Computed values

1. yttrium americium germanide Y3AmGe3 (space group R3c, No. 161): r2SCAN average volume per atom 25.1 A^3/atom
2. AlSi4C4N (space group Pmc21), interstitial Cu: the study of a defect (r2SCAN, against HSE06's band edges, with one trapped carrier's self-interaction removed) defect formation energy E_f (E_F at midgap, most favorable chemical potentials) 5.22 eV, mid-gap formation enthalpy ΔH_f of the Cu interstitial (Δμ_Cu = 0 relative to the element) 5.22 eV